{"formula": "AuSbS", "sg": "Pmn2₁, orthorhombic", "xc": "PBEsol", "remark": "doubtful", "unit-cell parameter c [Å]": 7.508}